Simulation summary

r²SCAN predicts that SnZn3S4 (#123) has a formation energy of -0.54 eV/atom.
rMS-RPBEl gives RhNaBr6 (#148) a volume of 31.9 A^3/atom.
HSE06 gives BaSb (P-6m2) a calculated minimum direct energy gap of 1.422 eV.
GGA-PBEsol gives NaCl-type lithium bromide a Poisson's ratio (Voigt–Reuss–Hill average) of 0.230, a vL (polycrystal) of 3.868 km s⁻¹, a transverse sound velocity vt of the polycrystalline aggregate of 2.292 km s⁻¹ and an elastic Debye temperature θD of 279.4 K. Measurements on it find a Poisson's ratio of 0.255 (NaCl structure, polycrystal, 298 K, Voigt-Reuss-Hill average of single-crystal constants, from single-crystal elastic constants), a longitudinal speed of sound of 3.613 km/s (rock salt, 300 K, Hill average of single-crystal elastic constants, ultrasonic pulse), a transverse speed of sound of 2.072 km/s (NaCl structure, polycrystal, derived from elastic constants and density, VRH average) and a Debye temperature of 249 K (NaCl structure, 298 K, from elastic constants).
LDA predicts that Al5PAsSb3 (#44) (remark: doubtful: it includes the strain energy of another functional's geometry) has a formation energy of -0.30 eV/atom.
HSE06 predicts that IrV2C (#160) (uniaxial strain ε = +0.5% along [11-20]) has a frequency of the lowest Γ-point optical mode (negative values denote imaginary frequencies) of 132.6 cm^-1.
HSE06 gives AlZn2KS4 (#121) a calculated band gap Eg of 2.88 eV.
LDA gives AlCuAu2 (#123) (remark: without LO-TO splitting) a highest Γ-point phonon frequency of 228 cm^-1.
r2SCAN+SOC predicts that NbTa3AsSb3 (#8) has a DOS within ~0.2 eV of EF of 0.223 states/eV per atom.
optPBE-vdW gives AgAu5 (#123) a formation energy of -0.02 eV/atom.
optB86b-vdW predicts that ordered Cu4Sn0.5Si0.5 (#83) (remark: doubtful) has a DOS within ~0.4 eV of EF of 0.262 states/eV per atom.
r²SCAN predicts that V6SiAs (#200) has a formation energy of -0.53 eV/atom.
rVV10 predicts that YBi3Se4F4 (P3m1) has a K0 of 29 GPa.
GGA-PBEsol gives La2Ge2S3OCl2 (Pm) an electron effective mass m* of 0.56 mₑ.
LDA+SOC gives Fe2Al3 (I4/mmm) a DOS within ~0.4 eV of EF of 0.936 states/eV per atom and a maximum atom-resolved spin moment of 0.008 μ_B.
r²SCAN gives Sn3ZnPb2Se6 (#12) (fixed Pb2CdSn3Se6 cell) a frequency of the lowest Γ-point optical mode (negative values denote imaginary frequencies) of -89.20 cm^-1.
HISS+SOC gives HgCd2S2Se (#1) (remark: doubtful: it includes the strain energy of another functional's geometry) a mixing enthalpy with respect to C2 Hg3S2Se and C2 Cd3S2Se of 17.68 meV/atom.
GGA-PBEsol predicts that SnGa2ZnN4 (#121) (remark: without LO-TO splitting) has a highest Γ-point phonon frequency of 653 cm^-1.
r²SCAN gives chalcopyrite cadmium tin arsenide (remark: without LO-TO splitting) a highest Γ-point phonon frequency of 226 cm^-1.
PET-OMAD-S+D3(BJ) (machine-learned potential) predicts that Ga4NAs2Sb (I-42m) (at 0.5 GPa) has a volume of 19.5 A^3/atom.
r2SCAN+D3(BJ) gives SrBaI2Br2 (#31) a calculated band gap Eg of 4.03 eV.
SevenNet-l3i5+D3(BJ) (machine-learned potential) predicts that GaSeF (#12) has a frequency of the lowest Γ-point optical mode (negative values denote imaginary frequencies) of -77.45 cm^-1.
DD-r2SCANH predicts that IO2F (iodyl fluoride) (#9) (ε_biax = +1% in the (010) plane) has a calculated band gap Eg of 4.52 eV.
GGA-PBEsol predicts that Ag3Au (#139) has a volume of 16.7 A^3/atom.